{"compound": "the reaction RuCp2* → Ru(Cp)* + (Cp)* on Ru(0001)", "method": "RPBE//rev-vdW-DF2", "remark": "the saddle is mainly another motion than the bond's breaking; the reactant is unbound in this method, so this means little", "transition-state energy relative to the adsorbed reactant [eV]": 1.25}
{"compound": "CC(O)O* dissociation into CO2* and C* on Rh(211)", "method": "RPBE//rev-vdW-DF2", "transition-state energy relative to the adsorbed reactant [eV]": 0.77}
{"compound": "SiCl3* → SiCl2* + Cl* on Mo(111)", "method": "r2SCAN+rVV10//rev-vdW-DF2", "remark": "the same calculation in rev-vdW-DF2 missed its lab check; further bonds break past the saddle", "transition-state energy relative to the adsorbed reactant [eV]": 0.30}